Relaxed structures from a DFT study of an O vacancy near the interface of nitrided SiO2 on 4H-SiC(11-20)

They can include metastable forms and reference structures, such as a clean host or a free molecule. Learned potentials proposed many of the starting structures, and made any amorphous part.

A periodic cell (C68H4N12O59Si107, charge +2), relaxed in HSE06:
250
Lattice="10.6618 0 0 0 10.0772 0 0.2082 1.0451 27.3764" pbc="T T T"
Si 2.631 0.173 0.61
C 2.723 2.134 0.579
Si 8.011 0.408 0.736
Si 0.95 2.887 0.651
Si 9.952 5.392 0.692
Si 6.196 7.821 0.724
C 6.3 9.694 0.717
Si 6.263 2.858 0.797
Si 4.589 5.288 0.793
Si 0.936 7.847 0.787
N 7.847 2.154 0.931
N 0.873 4.647 0.873
N 6.209 4.608 0.919
N 4.628 7.038 0.93
N 10.014 7.138 0.923
N 1.005 9.608 0.872
C 0.039 2.132 2.147
C 8.933 4.673 2.137
C 3.618 9.663 2.141
Si 0.073 0.244 2.179
Si 5.373 0.269 2.207
Si 3.58 2.748 2.208
Si 8.91 2.782 2.184
C 3.579 4.645 2.235
Si 1.817 5.278 2.212
Si 7.164 5.289 2.207
C 1.876 7.158 2.237
C 7.206 7.176 2.167
Si 3.647 7.756 2.218
Si 8.98 7.803 2.19
C 8.962 9.705 2.168
C 5.343 2.15 2.26
Si 2.717 0.224 3.711
Si 8.067 0.255 3.733
C 2.69 2.122 3.737
Si 0.916 2.757 3.724
Si 9.821 5.289 3.727
Si 6.298 7.804 3.734
C 6.286 9.696 3.738
C 8.061 2.156 3.761
Si 6.27 2.773 3.765
C 0.932 4.65 3.76
C 6.283 4.666 3.772
Si 4.494 5.28 3.764
C 4.519 7.18 3.78
C 9.832 7.189 3.764
Si 0.957 7.8 3.759
C 0.938 9.692 3.752
Si 0.058 0.247 5.28
Si 5.391 0.247 5.267
C 0.047 2.14 5.284
C 5.378 2.141 5.296
Si 3.598 2.757 5.27
Si 8.938 2.769 5.286
C 3.603 4.647 5.298
C 8.938 4.659 5.283
Si 1.827 5.28 5.283
Si 7.165 5.291 5.289
C 1.842 7.177 5.3
C 7.176 7.184 5.286
Si 3.619 7.804 5.289
Si 8.948 7.808 5.285
C 3.613 9.693 5.272
C 8.944 9.696 5.284
C 2.713 2.141 6.824
C 8.045 2.146 6.832
Si 0.94 2.765 6.808
Si 6.268 2.77 6.815
C 0.941 4.653 6.83
C 6.274 4.659 6.834
Si 4.497 5.285 6.818
Si 9.832 5.288 6.81
C 4.504 7.181 6.837
C 9.838 7.182 6.834
Si 0.951 7.806 6.818
Si 6.278 7.809 6.805
C 0.946 9.693 6.832
C 6.276 9.696 6.816
Si 2.72 10.326 6.804
Si 8.051 10.33 6.804
Si 8.937 2.768 8.35
Si 1.833 5.286 8.347
Si 8.942 7.81 8.343
Si 5.382 10.332 8.332
C 5.377 2.147 8.356
C 10.711 2.142 8.361
Si 3.602 2.768 8.351
C 3.607 4.657 8.364
C 8.94 4.658 8.365
Si 7.166 5.291 8.35
C 1.839 7.181 8.363
C 7.172 7.184 8.354
Si 3.613 7.809 8.354
C 3.607 9.698 8.36
C 8.944 9.696 8.356
Si 10.719 10.327 8.357
C 2.708 2.144 9.91
C 8.04 2.15 9.902
Si 0.934 2.761 9.885
Si 6.261 2.775 9.872
C 0.941 4.651 9.898
C 6.277 4.664 9.902
Si 4.5 5.291 9.88
Si 9.832 5.281 9.886
C 4.508 7.187 9.907
C 9.846 7.177 9.903
Si 0.963 7.809 9.883
Si 6.277 7.815 9.863
C 0.945 9.694 9.922
C 6.275 9.701 9.876
Si 2.721 10.328 9.89
Si 8.048 10.335 9.865
C 10.7 2.137 11.438
C 5.374 2.161 11.412
Si 3.587 2.773 11.437
Si 8.924 2.764 11.424
C 3.625 4.666 11.429
Si 1.844 5.276 11.406
Si 7.154 5.293 11.424
C 1.845 7.183 11.424
C 7.173 7.193 11.421
Si 3.626 7.812 11.432
Si 8.937 7.827 11.374
C 3.604 9.705 11.449
C 8.937 9.706 11.426
Si 5.382 10.339 11.385
C 8.932 4.66 11.455
Si 10.723 10.318 11.456
Si 9.868 5.269 12.947
Si 6.268 7.822 12.931
C 6.281 9.707 12.935
Si 8.029 10.355 12.928
C 2.667 2.151 13.033
C 7.998 2.152 12.993
Si 0.898 2.72 12.985
Si 6.225 2.783 12.955
C 0.943 4.63 12.971
C 6.281 4.676 13.018
Si 4.491 5.296 12.972
C 4.535 7.179 13.014
C 9.922 7.159 13.019
Si 1.034 7.803 12.98
Si 2.715 10.346 12.992
C 0.951 9.684 13.078
Si 8.789 7.982 14.136
N 5.229 2.146 14.246
N 10.569 2.017 14.324
N 3.52 4.624 14.29
N 2.01 7.094 14.267
N 7.325 7.149 14.267
N 8.987 9.65 14.292
Si 1.94 5.358 14.361
Si 5.346 10.463 14.37
Si 8.957 2.691 14.482
Si 3.649 2.869 14.46
C 9.008 4.644 14.543
Si 7.227 5.376 14.475
Si 3.595 7.83 14.494
C 3.647 9.695 14.476
Si 10.624 10.34 14.555
H 3.145 10.057 15.383
O 6.352 10.1 15.567
O 1.008 5.032 15.728
H 8.384 2.249 15.77
O 6.491 4.974 15.832
O 4.194 7.323 15.906
O 3.139 2.532 15.979
Si 10.109 4.903 15.952
O 0.389 9.865 16.072
O 4.154 4.671 17.105
Si 6.389 10.014 17.159
Si 5.725 5.055 17.25
Si 3.342 3.308 17.412
O 9.58 5.016 17.419
Si 4.625 7.604 17.443
O 5.122 9.129 17.607
O 7.758 9.316 17.584
O 6.422 1.422 17.732
Si 0.52 9.96 17.725
O 5.822 6.569 17.777
O 0.402 1.439 18.1
O 1.899 3.548 18.073
O 6.409 3.991 18.234
O 1.938 9.414 18.257
O 3.402 7.337 18.45
O 4.233 2.49 18.484
O 10.053 9.132 18.538
Si 5.839 2.552 18.706
Si 0.967 2.625 19.033
Si 8.505 9.269 19.019
Si 9.891 4.992 19.067
O 0.438 6.018 19.332
O 10.323 3.495 19.431
Si 2.734 8.503 19.353
O 7.88 7.995 19.776
O 8.603 5.481 19.887
O 8.256 10.575 19.938
O 3.936 9.295 20.064
O 6.315 2.312 20.202
O 1.822 2.132 20.287
O 1.765 7.903 20.494
Si 0.654 6.78 20.768
Si 8.412 6.854 20.779
Si 7.204 1.196 20.973
O 9.883 7.389 21.213
O 6.142 10.137 21.439
Si 4.56 9.762 21.484
O 3.751 1.027 21.83
Si 2.358 1.819 21.777
O 1.019 5.7 21.908
O 7.447 6.606 22.024
O 8.052 1.968 22.108
O 1.183 0.958 22.483
O 4.308 8.572 22.537
O 2.66 3.155 22.633
O 9.674 4.113 22.647
O 6.997 4.215 22.94
Si 8.318 3.274 23.046
Si 10.834 5.143 23.185
Si 6.83 5.788 23.305
O 5.3 6.305 23.562
Si 4.935 7.879 23.855
O 10.179 6.358 23.987
O 6.388 8.526 24.069
Si 1.02 10.838 24.084
Si 2.326 3.385 24.204
O 1.207 4.529 24.244
O 10.133 10.727 24.445
O 1.899 9.582 24.542
O 8.574 2.777 24.565
O 7.695 5.979 24.666
O 1.657 2.053 24.819
O 7.559 10.517 25.023
O 3.601 3.748 25.105
Si 9.095 6.659 25.128
O 3.999 8.228 25.138
O 8.879 8.254 25.056
Si 8.888 1.33 25.201
Si 7.426 8.931 25.209
Si 2.845 9.173 25.784
Si 4.045 3.997 26.634
O 9.537 6.132 26.593
O 6.905 8.406 26.638
O 3.385 10.49 26.63
O 9.158 1.329 26.787
O 5.594 3.478 26.85
H 0.415 3.622 26.794
O 1.889 8.372 26.815
O 4.114 5.622 26.866
H 5.97 11.085 27.202

A periodic cell (C68H4N12O59Si107, charge +1, net moment 1 μB), relaxed in HSE06:
250
Lattice="10.6618 0 0 0 10.0772 0 0.2082 1.0451 27.3764" pbc="T T T"
Si 2.632 0.168 0.617
C 2.723 2.128 0.583
Si 8.014 0.401 0.743
Si 0.95 2.879 0.657
Si 9.952 5.385 0.697
Si 6.199 7.813 0.729
C 6.303 9.686 0.722
Si 6.263 2.849 0.803
Si 4.591 5.28 0.799
Si 0.938 7.841 0.79
N 7.847 2.147 0.934
N 0.873 4.639 0.873
N 6.211 4.599 0.921
N 4.631 7.03 0.931
N 10.016 7.132 0.924
N 1.006 9.601 0.875
C 0.04 2.124 2.15
C 8.934 4.664 2.138
C 3.62 9.654 2.143
Si 0.075 0.235 2.187
Si 5.376 0.259 2.215
Si 3.581 2.739 2.215
Si 8.911 2.773 2.191
C 3.581 4.636 2.237
Si 1.819 5.269 2.216
Si 7.165 5.279 2.212
C 1.879 7.149 2.236
C 7.209 7.166 2.168
Si 3.65 7.747 2.222
Si 8.983 7.794 2.196
C 8.964 9.696 2.171
C 5.344 2.141 2.264
Si 2.72 0.213 3.718
Si 8.07 0.244 3.742
C 2.692 2.112 3.74
Si 0.918 2.747 3.731
Si 9.823 5.278 3.733
Si 6.301 7.793 3.741
C 6.288 9.685 3.742
C 8.063 2.146 3.765
Si 6.272 2.762 3.772
C 0.935 4.639 3.761
C 6.285 4.655 3.773
Si 4.496 5.269 3.77
C 4.521 7.17 3.78
C 9.834 7.179 3.765
Si 0.96 7.789 3.763
C 0.94 9.681 3.755
Si 0.061 0.235 5.288
Si 5.395 0.234 5.276
C 0.05 2.128 5.286
C 5.381 2.128 5.299
Si 3.6 2.745 5.278
Si 8.94 2.756 5.294
C 3.605 4.635 5.299
C 8.941 4.646 5.283
Si 1.829 5.268 5.289
Si 7.167 5.278 5.295
C 1.845 7.165 5.298
C 7.179 7.172 5.286
Si 3.623 7.792 5.295
Si 8.952 7.795 5.292
C 3.616 9.68 5.274
C 8.947 9.683 5.287
C 2.717 2.127 6.827
C 8.048 2.131 6.835
Si 0.942 2.751 6.817
Si 6.271 2.755 6.823
C 0.944 4.639 6.829
C 6.276 4.644 6.833
Si 4.499 5.271 6.825
Si 9.834 5.274 6.816
C 4.508 7.167 6.835
C 9.841 7.168 6.831
Si 0.954 7.791 6.822
Si 6.283 7.794 6.813
C 0.95 9.679 6.834
C 6.28 9.681 6.819
Si 2.724 10.311 6.814
Si 8.056 10.315 6.817
Si 5.389 10.315 8.344
C 5.381 2.131 8.358
C 10.715 2.126 8.361
Si 3.606 2.752 8.36
Si 8.94 2.751 8.362
C 3.609 4.641 8.364
C 8.942 4.641 8.36
Si 1.835 5.271 8.353
Si 7.168 5.276 8.355
C 1.844 7.166 8.358
C 7.176 7.168 8.352
Si 3.619 7.793 8.36
Si 8.949 7.793 8.353
C 3.613 9.682 8.361
C 8.948 9.68 8.362
Si 10.723 10.311 8.367
C 2.714 2.128 9.911
C 8.045 2.128 9.908
Si 0.936 2.745 9.893
Si 6.268 2.756 9.882
C 0.942 4.634 9.894
C 6.278 4.645 9.897
Si 4.503 5.274 9.886
Si 9.831 5.266 9.887
C 4.516 7.171 9.903
C 9.847 7.162 9.897
Si 0.963 7.789 9.883
Si 6.289 7.796 9.875
C 0.951 9.677 9.923
C 6.282 9.682 9.88
Si 2.727 10.31 9.9
Si 8.057 10.313 9.887
C 5.383 2.141 11.416
C 10.706 2.119 11.436
Si 8.925 2.736 11.445
Si 3.595 2.756 11.445
C 3.624 4.649 11.427
C 8.928 4.632 11.438
Si 1.842 5.258 11.411
Si 7.154 5.277 11.424
C 1.857 7.165 11.409
C 7.184 7.175 11.416
Si 3.637 7.794 11.435
Si 8.96 7.8 11.407
C 3.615 9.689 11.45
C 8.946 9.685 11.439
Si 5.399 10.319 11.4
Si 10.726 10.301 11.466
Si 9.86 5.262 12.926
C 6.296 9.688 12.945
C 2.67 2.136 13.031
C 8.017 2.121 13.026
Si 0.897 2.703 12.994
Si 6.244 2.761 12.964
C 0.938 4.611 12.966
C 6.269 4.653 13.005
Si 4.484 5.282 12.976
C 9.919 7.146 12.962
C 4.556 7.165 13.007
Si 1.025 7.787 12.958
Si 6.309 7.8 12.951
Si 2.718 10.33 12.993
Si 8.064 10.299 12.983
C 0.96 9.669 13.073
N 5.226 2.136 14.244
N 2.022 7.099 14.232
N 10.577 1.989 14.317
N 3.498 4.618 14.293
N 7.333 7.123 14.259
Si 8.907 7.832 14.35
N 9.017 9.571 14.325
Si 1.908 5.367 14.369
Si 7.225 5.366 14.447
Si 5.353 10.454 14.367
Si 8.99 2.722 14.515
Si 3.647 2.864 14.457
C 8.99 4.653 14.511
Si 3.601 7.819 14.472
C 3.657 9.683 14.472
Si 10.617 10.314 14.558
H 3.149 10.038 15.378
O 6.356 10.117 15.577
O 0.926 5.169 15.706
H 8.417 2.27 15.799
O 6.482 4.943 15.806
Si 9.996 5.37 15.868
O 4.184 7.311 15.894
O 3.149 2.524 15.984
O 0.423 9.865 16.081
O 4.16 4.678 17.097
Si 5.735 5.052 17.222
Si 6.38 10.016 17.163
Si 3.34 3.322 17.402
O 9.507 5.257 17.377
Si 4.624 7.592 17.422
O 5.117 9.117 17.596
O 7.753 9.334 17.602
Si 0.531 9.974 17.723
O 6.391 1.413 17.765
O 5.829 6.566 17.756
O 0.415 1.452 18.096
O 1.9 3.588 18.052
O 6.409 3.996 18.226
O 1.94 9.42 18.279
O 3.404 7.327 18.439
O 4.216 2.516 18.502
O 10.056 9.168 18.557
Si 5.824 2.57 18.71
Si 0.925 2.69 18.983
Si 9.855 5.087 18.979
Si 8.509 9.309 19.027
O 10.262 3.565 19.291
O 0.437 6.054 19.328
Si 2.744 8.492 19.347
O 7.884 8.053 19.817
O 8.602 5.535 19.888
O 8.252 10.619 19.943
O 3.962 9.269 20.053
O 6.303 2.353 20.213
O 1.729 2.237 20.296
O 1.79 7.899 20.509
Si 0.658 6.791 20.765
Si 8.424 6.892 20.787
Si 7.193 1.232 20.971
O 9.899 7.414 21.233
O 6.126 10.179 21.447
Si 4.547 9.793 21.464
O 3.707 1.055 21.746
Si 2.321 1.86 21.745
O 1.018 5.707 21.91
O 7.462 6.635 22.039
O 8.038 1.989 22.121
O 1.171 0.982 22.477
O 2.661 3.167 22.637
O 4.298 8.63 22.552
O 9.674 4.12 22.661
O 6.996 4.241 22.952
Si 8.312 3.292 23.055
Si 10.835 5.155 23.184
Si 6.831 5.816 23.305
O 5.297 6.337 23.548
Si 4.932 7.91 23.849
O 10.175 6.365 23.993
O 6.387 8.547 24.073
Si 1.015 10.854 24.076
Si 2.324 3.396 24.204
O 1.209 4.545 24.247
O 10.128 10.743 24.442
O 1.892 9.597 24.538
O 8.564 2.791 24.577
O 7.685 6.002 24.676
O 1.65 2.066 24.819
O 7.557 10.528 25.034
O 3.6 3.748 25.109
Si 9.093 6.669 25.133
O 3.994 8.24 25.136
O 8.882 8.266 25.062
Si 8.886 1.342 25.206
Si 7.427 8.941 25.215
Si 2.837 9.182 25.78
Si 4.045 3.992 26.64
O 9.535 6.133 26.595
O 6.906 8.405 26.639
O 3.382 10.494 26.629
O 9.162 1.331 26.792
H 0.416 3.615 26.798
O 1.884 8.375 26.808
O 5.593 3.471 26.854
O 4.115 5.616 26.869
H 5.972 11.077 27.207

A periodic cell (C68H4N12O59Si107), relaxed in HSE06:
250
Lattice="10.6618 0 0 0 10.0772 0 0.2082 1.0451 27.3764" pbc="T T T"
Si 2.633 0.168 0.62
C 2.723 2.127 0.584
Si 8.017 0.4 0.746
Si 0.95 2.877 0.659
Si 9.953 5.384 0.696
Si 6.202 7.811 0.731
C 6.306 9.684 0.722
Si 6.263 2.846 0.805
Si 4.593 5.278 0.801
Si 0.939 7.84 0.789
N 7.848 2.145 0.934
N 0.874 4.638 0.87
N 6.212 4.596 0.919
N 4.633 7.028 0.929
N 10.017 7.131 0.921
N 1.008 9.601 0.875
C 0.041 2.121 2.15
C 8.936 4.661 2.136
C 3.622 9.651 2.142
Si 0.078 0.232 2.19
Si 5.378 0.256 2.218
Si 3.582 2.737 2.219
Si 8.911 2.77 2.194
C 3.583 4.634 2.237
Si 1.82 5.266 2.218
Si 7.167 5.276 2.215
C 1.881 7.146 2.231
C 7.211 7.163 2.167
Si 3.652 7.744 2.223
Si 8.986 7.791 2.197
C 8.966 9.693 2.171
C 5.345 2.138 2.264
Si 2.723 0.209 3.723
Si 8.072 0.239 3.746
C 2.694 2.108 3.74
Si 0.919 2.743 3.735
Si 9.825 5.274 3.735
Si 6.304 7.788 3.744
C 6.291 9.681 3.741
C 8.065 2.142 3.764
Si 6.273 2.757 3.776
C 0.937 4.636 3.759
C 6.287 4.651 3.771
Si 4.498 5.265 3.774
C 4.523 7.166 3.778
C 9.836 7.175 3.761
Si 0.962 7.784 3.764
C 0.942 9.677 3.754
Si 0.064 0.229 5.293
Si 5.398 0.228 5.282
C 0.052 2.122 5.285
C 5.383 2.123 5.298
Si 3.602 2.739 5.284
Si 8.942 2.751 5.3
C 3.607 4.629 5.298
C 8.943 4.64 5.279
Si 1.831 5.262 5.292
Si 7.169 5.273 5.298
C 1.848 7.159 5.293
C 7.182 7.166 5.283
Si 3.626 7.786 5.299
Si 8.955 7.79 5.294
C 3.619 9.675 5.273
C 8.95 9.678 5.287
C 2.719 2.12 6.826
C 8.051 2.124 6.835
Si 0.944 2.744 6.823
Si 6.274 2.748 6.829
C 0.946 4.633 6.827
C 6.278 4.637 6.83
Si 4.502 5.264 6.83
Si 9.835 5.268 6.819
C 4.512 7.16 6.832
C 9.844 7.162 6.825
Si 0.957 7.784 6.824
Si 6.287 7.787 6.818
C 0.953 9.673 6.832
C 6.283 9.675 6.819
Si 2.728 10.304 6.82
Si 8.06 10.307 6.826
C 7.181 7.16 8.347
C 5.385 2.122 8.357
C 10.718 2.119 8.361
Si 3.609 2.745 8.367
Si 8.942 2.743 8.371
C 3.611 4.634 8.362
C 8.944 4.632 8.354
Si 1.836 5.264 8.359
Si 7.171 5.268 8.359
C 1.849 7.159 8.35
Si 3.624 7.785 8.365
Si 8.955 7.783 8.357
C 3.618 9.675 8.36
C 8.952 9.672 8.363
Si 0.065 10.303 8.374
Si 5.395 10.306 8.353
C 2.718 2.12 9.911
C 8.048 2.117 9.91
Si 0.938 2.738 9.901
Si 6.273 2.746 9.889
C 0.943 4.627 9.891
C 6.278 4.636 9.892
Si 4.506 5.266 9.892
Si 9.829 5.258 9.891
C 4.523 7.162 9.898
C 9.85 7.154 9.884
Si 0.965 7.779 9.882
Si 6.299 7.785 9.882
C 0.957 9.669 9.921
C 6.289 9.672 9.881
Si 2.733 10.301 9.907
Si 8.065 10.301 9.904
C 5.39 2.129 11.417
C 10.71 2.112 11.435
C 3.623 4.641 11.425
C 8.925 4.618 11.427
Si 1.839 5.25 11.418
Si 7.155 5.269 11.427
C 1.867 7.158 11.396
C 7.193 7.165 11.409
Si 3.647 7.784 11.438
Si 8.979 7.782 11.423
C 3.626 9.681 11.449
C 8.953 9.672 11.445
Si 5.414 10.306 11.413
Si 3.601 2.748 11.451
Si 8.925 2.723 11.462
Si 10.728 10.293 11.473
Si 9.849 5.26 12.924
C 9.918 7.142 12.93
Si 1.013 7.781 12.94
C 2.673 2.13 13.029
C 8.032 2.103 13.047
Si 0.897 2.699 13.001
Si 6.259 2.751 12.969
C 0.934 4.603 12.961
C 6.26 4.64 12.996
Si 4.478 5.276 12.984
C 4.574 7.157 13
Si 6.344 7.78 12.97
C 6.311 9.675 12.954
Si 2.72 10.324 12.993
Si 8.095 10.261 13.027
C 0.965 9.666 13.068
N 5.223 2.135 14.239
N 2.033 7.112 14.198
N 10.584 1.982 14.317
N 3.476 4.621 14.297
N 7.343 7.106 14.261
Si 1.867 5.386 14.384
Si 7.236 5.357 14.431
N 9.043 9.521 14.359
Si 5.359 10.452 14.362
Si 9.012 2.765 14.535
Si 3.644 2.869 14.454
C 8.99 4.67 14.508
Si 8.997 7.715 14.475
Si 3.605 7.816 14.451
C 3.666 9.679 14.467
Si 10.61 10.303 14.563
H 3.153 10.028 15.372
O 6.356 10.141 15.585
O 0.846 5.298 15.676
H 8.439 2.285 15.811
O 6.465 4.918 15.782
Si 9.905 5.723 15.786
O 4.176 7.308 15.881
O 3.159 2.522 15.987
O 0.455 9.877 16.09
O 4.161 4.688 17.096
Si 5.741 5.052 17.198
Si 6.371 10.021 17.165
O 9.464 5.438 17.33
Si 3.337 3.337 17.393
Si 4.623 7.585 17.402
O 5.114 9.11 17.588
O 7.748 9.352 17.615
O 5.833 6.566 17.739
Si 0.54 9.992 17.723
O 6.364 1.405 17.799
O 1.899 3.619 18.035
O 0.422 1.468 18.101
O 6.407 4.002 18.219
O 1.942 9.434 18.302
O 3.403 7.324 18.426
O 4.201 2.54 18.516
O 10.058 9.202 18.571
Si 5.81 2.589 18.713
Si 0.889 2.747 18.946
Si 9.829 5.164 18.882
Si 8.511 9.343 19.03
O 10.219 3.626 19.183
O 0.437 6.08 19.312
Si 2.751 8.483 19.339
O 7.888 8.103 19.848
O 8.603 5.578 19.864
O 8.248 10.657 19.947
O 3.983 9.243 20.047
O 6.293 2.391 20.223
O 1.657 2.327 20.304
O 1.809 7.892 20.515
Si 0.66 6.792 20.749
Si 8.435 6.915 20.777
Si 7.183 1.264 20.965
O 9.91 7.424 21.238
Si 4.535 9.819 21.443
O 6.111 10.217 21.449
O 3.67 1.076 21.671
Si 2.292 1.897 21.714
O 1.017 5.709 21.901
O 7.475 6.65 22.037
O 8.026 2.007 22.131
O 1.163 1.006 22.47
O 2.668 3.175 22.638
O 4.289 8.683 22.564
O 9.669 4.131 22.669
O 6.99 4.26 22.961
Si 8.304 3.309 23.06
Si 10.835 5.167 23.176
Si 6.833 5.841 23.297
O 5.298 6.367 23.531
Si 4.931 7.939 23.84
O 10.178 6.375 23.993
O 6.389 8.567 24.073
Si 1.014 10.871 24.066
Si 2.324 3.407 24.2
O 1.21 4.557 24.242
O 10.126 10.76 24.438
O 1.889 9.612 24.532
O 8.557 2.805 24.583
O 7.681 6.025 24.674
O 1.647 2.078 24.817
O 7.559 10.539 25.04
O 3.6 3.754 25.11
Si 9.095 6.68 25.131
O 3.993 8.252 25.133
O 8.886 8.279 25.064
Si 8.886 1.356 25.208
Si 7.43 8.951 25.216
Si 2.832 9.193 25.774
Si 4.044 3.992 26.642
O 9.535 6.139 26.592
O 6.907 8.409 26.637
O 3.38 10.501 26.626
O 9.166 1.336 26.792
H 0.419 3.614 26.799
O 1.88 8.382 26.8
O 5.593 3.47 26.854
O 4.117 5.616 26.869
H 5.975 11.076 27.209

A periodic cell (C68H4N12O59Si107, charge -1, net moment 1 μB), relaxed in HSE06:
250
Lattice="10.6618 0 0 0 10.0772 0 0.2082 1.0451 27.3764" pbc="T T T"
Si 2.627 0.158 0.616
C 2.716 2.119 0.579
Si 8.007 0.394 0.741
Si 0.942 2.871 0.656
Si 9.945 5.376 0.702
Si 6.192 7.805 0.73
C 6.296 9.679 0.716
Si 6.256 2.841 0.803
Si 4.585 5.272 0.8
Si 0.934 7.831 0.787
N 7.84 2.141 0.925
N 0.868 4.632 0.867
N 6.205 4.591 0.914
N 4.623 7.022 0.923
N 10.01 7.124 0.915
N 1 9.592 0.866
C 0.032 2.114 2.142
C 8.928 4.655 2.135
C 3.613 9.645 2.135
Si 0.07 0.225 2.185
Si 5.37 0.25 2.214
Si 3.574 2.731 2.217
Si 8.903 2.764 2.19
C 3.575 4.628 2.232
Si 1.812 5.259 2.217
Si 7.158 5.27 2.213
C 1.873 7.139 2.228
C 7.203 7.157 2.161
Si 3.643 7.738 2.222
Si 8.978 7.786 2.194
C 8.957 9.688 2.162
C 5.337 2.132 2.257
Si 2.713 0.203 3.719
Si 8.063 0.234 3.741
C 2.684 2.102 3.732
Si 0.91 2.737 3.731
Si 9.816 5.269 3.736
Si 6.295 7.784 3.742
C 0.933 9.672 3.745
C 6.281 9.676 3.733
C 8.055 2.137 3.754
Si 6.264 2.753 3.773
C 0.928 4.63 3.754
C 6.279 4.646 3.765
Si 4.489 5.26 3.773
C 4.515 7.161 3.772
C 9.827 7.17 3.754
Si 0.953 7.779 3.763
Si 0.053 0.224 5.289
Si 5.388 0.224 5.278
C 0.041 2.118 5.274
C 5.372 2.119 5.288
Si 3.592 2.735 5.281
Si 8.931 2.747 5.294
C 3.598 4.625 5.291
C 8.933 4.636 5.274
Si 1.822 5.258 5.292
Si 7.16 5.269 5.298
C 1.838 7.155 5.288
C 7.172 7.162 5.276
Si 3.616 7.781 5.298
Si 8.946 7.785 5.292
C 3.608 9.67 5.263
C 8.939 9.674 5.274
C 2.708 2.116 6.815
C 8.039 2.121 6.819
Si 0.933 2.741 6.818
Si 6.263 2.745 6.824
C 0.936 4.629 6.819
C 6.269 4.634 6.823
Si 4.492 5.261 6.829
Si 9.825 5.265 6.821
C 4.501 7.157 6.825
C 9.833 7.158 6.816
Si 0.946 7.78 6.825
Si 6.277 7.783 6.817
C 0.942 9.669 6.822
C 6.272 9.671 6.807
Si 2.715 10.3 6.816
Si 8.049 10.304 6.818
C 5.371 2.119 8.343
C 10.705 2.115 8.344
C 8.935 4.63 8.349
C 1.837 7.155 8.347
C 7.168 7.157 8.338
C 3.605 9.671 8.349
C 8.939 9.669 8.343
Si 5.381 10.302 8.348
Si 3.597 2.741 8.362
Si 8.93 2.742 8.361
C 3.602 4.63 8.352
Si 1.826 5.261 8.359
Si 7.162 5.265 8.361
Si 3.611 7.78 8.366
Si 8.945 7.779 8.358
Si 10.713 10.298 8.37
C 2.702 2.115 9.895
C 8.035 2.115 9.883
Si 0.924 2.735 9.891
Si 6.261 2.744 9.88
C 0.934 4.624 9.882
C 6.271 4.633 9.887
Si 4.498 5.263 9.89
Si 9.82 5.262 9.899
C 4.509 7.159 9.891
C 9.834 7.153 9.876
Si 0.946 7.774 9.89
Si 6.288 7.781 9.883
C 0.942 9.665 9.908
C 6.274 9.669 9.865
Si 2.715 10.296 9.901
Si 8.053 10.296 9.89
C 5.368 2.126 11.395
C 10.695 2.107 11.412
Si 3.584 2.745 11.44
Si 8.912 2.733 11.437
C 3.615 4.636 11.413
C 8.927 4.624 11.432
Si 1.828 5.253 11.417
Si 7.156 5.269 11.434
C 1.848 7.156 11.401
C 7.178 7.161 11.397
Si 3.625 7.777 11.441
C 3.606 9.675 11.435
C 8.937 9.664 11.41
Si 5.394 10.3 11.402
Si 8.97 7.77 11.451
Si 10.707 10.283 11.468
Si 6.245 2.754 12.944
C 0.929 4.603 12.95
C 9.881 7.15 12.948
C 6.289 9.666 12.928
C 2.657 2.121 13.014
C 7.995 2.098 12.967
Si 0.879 2.703 12.979
C 6.269 4.639 13
Si 4.492 5.271 12.971
Si 9.845 5.289 12.962
C 4.55 7.152 12.992
Si 0.966 7.755 12.966
Si 6.336 7.765 12.973
Si 2.693 10.311 12.982
Si 8.071 10.274 12.978
C 0.946 9.651 13.06
N 5.217 2.115 14.215
N 2.009 7.068 14.218
N 10.559 1.987 14.266
N 3.506 4.599 14.272
N 7.298 7.105 14.253
N 8.99 9.634 14.3
Si 5.343 10.431 14.336
Si 3.646 2.853 14.434
Si 1.894 5.335 14.373
Si 8.956 2.707 14.466
C 8.989 4.612 14.501
Si 7.258 5.384 14.455
Si 3.577 7.795 14.45
C 3.644 9.662 14.452
Si 10.561 10.316 14.53
Si 8.998 7.782 14.674
H 3.133 10.02 15.354
O 6.314 10.111 15.577
H 8.338 2.201 15.708
O 1.017 5.026 15.717
O 6.475 4.897 15.795
O 4.143 7.313 15.899
O 3.161 2.511 15.974
Si 10.11 4.621 16.018
O 0.436 9.938 16.068
O 4.156 4.676 17.101
Si 5.739 5.047 17.196
Si 6.359 10.01 17.152
Si 3.334 3.32 17.379
O 9.559 5.275 17.42
Si 4.614 7.584 17.41
O 5.103 9.11 17.612
O 7.724 9.335 17.615
O 5.819 6.559 17.743
Si 0.517 9.975 17.691
O 6.381 1.404 17.774
O 1.905 3.572 18.064
O 0.404 1.433 18.156
O 6.396 4.004 18.239
O 1.926 9.41 18.266
O 4.207 2.514 18.495
O 3.421 7.329 18.474
O 10.053 9.171 18.555
Si 5.812 2.574 18.694
Si 0.931 2.684 18.995
Si 9.886 5.089 18.984
Si 8.51 9.305 19.008
Si 2.736 8.506 19.335
O 10.303 3.575 19.376
O 0.471 6.05 19.379
O 7.902 8.06 19.838
O 8.641 5.533 19.932
O 8.253 10.614 19.945
O 3.932 9.323 20.054
O 6.287 2.351 20.209
O 1.77 2.227 20.301
O 1.805 7.924 20.533
Si 0.679 6.808 20.786
Si 8.453 6.898 20.792
Si 7.19 1.234 20.948
O 9.918 7.425 21.27
Si 4.545 9.804 21.458
O 6.124 10.186 21.453
Si 2.329 1.861 21.749
O 3.716 1.057 21.818
O 1.048 5.742 21.957
O 8.036 1.995 22.108
O 7.483 6.651 22.053
O 1.166 0.99 22.482
O 4.303 8.619 22.534
O 2.647 3.174 22.649
O 9.685 4.127 22.672
O 7.004 4.247 22.948
Si 8.318 3.294 23.038
Si 0.181 5.165 23.196
Si 6.84 5.824 23.296
O 5.301 6.334 23.542
Si 4.929 7.907 23.833
O 10.173 6.364 24.015
O 6.381 8.547 24.072
Si 1.01 10.854 24.073
Si 2.312 3.393 24.213
O 1.2 4.542 24.273
O 10.122 10.737 24.442
O 1.883 9.593 24.537
O 8.56 2.787 24.564
O 7.675 6.003 24.683
O 1.641 2.061 24.829
O 7.55 10.525 25.028
O 3.596 3.739 25.112
Si 9.082 6.666 25.142
O 3.986 8.236 25.12
O 8.874 8.265 25.07
Si 8.879 1.342 25.198
Si 7.419 8.939 25.214
Si 2.832 9.176 25.774
Si 4.038 3.984 26.643
O 9.519 6.126 26.602
O 6.892 8.403 26.634
O 3.378 10.487 26.622
O 9.152 1.329 26.783
O 5.588 3.464 26.849
H 0.414 3.61 26.794
O 1.88 8.368 26.801
O 4.11 5.609 26.865
H 5.965 11.069 27.203
